Calculated properties

Task: estimate the PBEsol result for a (001)-oriented BaLa2O6Zr surface [P2_1/c] (6.0 Å film).
Answer: average nearest-neighbor distance 2.126 Å, film thickness (nucleus to nucleus) 4.795 Å and minimum distance between any two atoms 1.910 Å

Task: estimate the PBE result for ordered Na0.25Li0.75Cl [Pm-3m].
Answer: computed bandgap energy 5.74 eV

Task: estimate the HSE06 result for a (11-20)-oriented ordered Ga0.5Al0.5N surface [P3m1] (9.4 Å film).
Answer: electron affinity χ 3.01 eV

Task: estimate the r2SCAN result for AgBr4In [P2_1/c].
Answer: average distance from Ag to its 6 nearest neighbors 2.868 Å

Q: What does PET-MAD-S 1.6+D3(BJ) (machine-learned potential) give for ordered Sb2S1.5Se1.5 [P2_1/m]?
A: The formation enthalpy is -0.33 eV per atom.

Task: estimate the SCC-DFTB (tight binding) result for Ag [Fm-3m].
Answer: DOS near EF (about ±0.4 eV) 0.341 states/eV per atom

Task: estimate the PBEsol result for a (100)-oriented wurtzite-derived magnesium germanium nitride surface (11.0 Å film).
Answer: electron affinity χ 3.50 eV

Q: What does B3PW91 give for CuAlSSe [Cc]?
A: The computed bandgap energy is 2.60 eV.